Simulation summary

[r²SCAN+rVV10] H2(ads) on TiN(111) with NH termination, one NH on every next nitrogen lattice site, intact molecule, surface coverage 1.08 nm^-2 (remark: an idealized termination): minimum nonbonded H(ads)···Ti(surf) distance = 3.55 Å, largest Δr(H–H) upon adsorption = 0.004 Å
[r²SCAN+rVV10] EtSH adsorbed on fluorinated anatase TiO2(101), with 5.2 terminal F and 5.2 bridging F per nm², coverage 0.86 per nm², intact (remark: the gap nearly closes, so it's sensitive to the cell and method): minimum nonbonded H(ads)···Ti(surf) distance = 3.53 Å